Computed values

hexagonal GdAgSi(11-21) (space group P-62m, hexagonal), terminated by 2 Si, with 2 Gd beneath by r2SCAN → work function Φ 3.92 eV
ceria (CeO2), (1 1 0) surface plane, CeO2-terminated, with CeO2 beneath, from the bulk band edges by HSE06 → conduction band minimum below the vacuum level 2.55 eV [expt.: CeO2 (Fm-3m): electron affinity 4 eV (from conduction band minimum versus vacuum)]
SrLaGaO4 (space group I4mm), Ga vacancy, in the growth that favours it most by r²SCAN with HSE06 band edges → midgap formation energy 1.83 eV
chalcopyrite BeGeAs2(1 0 1), terminated by a half layer of As, with Be beneath, from the bulk band edges by r2SCAN → ionization potential (IP) 4.72 eV